[DFT-PBEsol] YHf2Zn6 (P6/mmm), neutral Y-on-Zn antisite, supercell size: 27 atoms, reference: pure elements: formation energy E_f = 2.28 eV
[BEEF-vdW] AgNCO (R-3), S at the O position, 1 out of 6: energy of substitution = 0.74 eV
[DFT-r2SCAN] WMo2O8, neutral W-on-Mo antisite in a sheet, supercell size: 33 atoms, reference: pure elements (remark: doubtful): formation energy E_f = -0.15 eV
[DFT-PBEsol] Cu2NiO3 (010) (Pmmn), film thickness 18.7 Å (remark: not the ground state): total magnetic moment per atom = 0.27 μB per atom
[DFT-PBEsol] TiTe4, (110) surface slab, roughly 14 Å in thickness, outermost Te sites occupied by Se: nearest-neighbor distance averaged over all atoms = 2.723 Å, vertical distance between the top and bottom atoms = 12.71 Å, substituent–host nearest-neighbor distance in the film = 2.508 Å
[DFT-PBEsol] Eu4NiPtCu2Al8 (Cm): total magnetic moment per atom = 1.75 μB per atom
[DFT-HSE06] In2Ga3AsSb4 (11-20) (R3m), film thickness 8.8 Å: ionization energy = 4.98 eV
[HISS] Ca3Mg4Y2 (10-10) (P-3m1), film thickness 9.5 Å: DOS within ~0.2 eV of EF = 0.824 states/eV per atom